[DFT (PBEsol)] LaPdSn (space group Pnma), (201) surface: WF = 3.3 eV
[r2SCAN+rVV10] Ag2HgSiTe3S (space group Cm): bulk modulus = 36 GPa
[MPB, on r2SCAN with the gap of HSE06] thortveitite-type cadmium diarsenate (space group C2/m): min. wavelength for anomalous dispersion (negative β2) in a waveguide = 679 nm
[hybrid DFT (HSE06)] cubic double perovskite Sr2AlSbO6: computed energy band gap = 4.2 eV
[r2SCAN+rVV10] VTe5 (space group Cmcm): width of the photon-energy range with indefinite permittivity = 0.00 eV, chroma in the L*a*b* color space = 3, lightness L* = 72, a* (CIE 1976 L*a*b*) = 2, yellowness (b*) = -1, integrated solar absorptance A_sol of an optically flat surface = 50 %
[HSEsol] Ba2HgO2Cl2 (space group C2/m): computed energy band gap = 5.2 eV
[DFT (r2SCAN)] CaNiRuB2 (space group I-4m2): mean imaginary relative permittivity ε″ due to interband transitions in the 800–2500 nm range = 29.8, volume-normalized absorption cross-section of a small spherical particle in water, averaged over λ = 700–1350 nm = 6.3 μm² per μm³, volume-normalized absorption cross-section of a small spherical particle in water, averaged over λ = 400–700 nm = 17.5 μm² per μm³
[DFT (r2SCAN)] Ti5Al2C3 (space group R-3m): phonon-limited resistivity at 300 K along the most conductive direction (r2SCAN, with any spin-orbit correction) = 11.12 uOhm cm